WC gives FeCo2Ni (space group P3m1) a net magnetic moment μ of 1.58 μB per atom. DFT (LDA) gives RuPtIr2Co2 (space group Pm) (1/1 SL) a V/N of 12.8 A^3/atom. DFT-PBEsol gives tulameenite (FePt2Cu) (remark: not the ground state) a net magnetic moment μ of 1.02 μB per atom. WC gives AgAuCuIn (space group Pmm2) (2/2 SL) a DOS near EF (about ±0.4 eV) of 0.286 states/eV per atom. MACE-MPA-0 (machine-learned potential) gives HfZrCoP (space group P-1) (2 + 2 superlattice) a bulk elastic modulus of 138 GPa. PBE0@PBE gives hexagonal Y2O3 (space group P-3m1) a computed band gap Eg of 6.72 eV. In experiments on Y2O3 (cubic, Ia-3), the band gap is 5.6 eV. DFT-PBEsol gives TiMoN2 (space group P-6m2) a formation enthalpy of -1.24 eV atom⁻¹. DFT-PBE gives NbCr2RuN2 (space group P4mm) a lattice constant a of 3.016 angstrom, a lattice constant c of 7.224 angstrom, a theoretical density of 8.239 g/cm^3, a mean nearest-neighbour distance of 2.012 angstrom and a mean nearest-neighbor distance dNN(N) of 1.947 angstrom. PET-OMat-S (machine-learned potential) predicts that ordered In0.5Ga0.5Sb (space group P-4m2) (3/3 SL) has a bulk elastic modulus of 39 GPa. Stillinger-Weber (force field) gives ordered Cd0.5Hg0.5S0.5Se0.5 (space group P222) (2/2 SL) a V/N of 26.4 A^3/atom. PET-OMat-S (machine-learned potential) gives Si2CGe (space group Pmn21) a V/N of 15.7 A^3/atom. PET-OMat-S (machine-learned potential) predicts that Mn6AgZnC2 (space group P4/mmm) has a bulk elastic modulus of 107 GPa.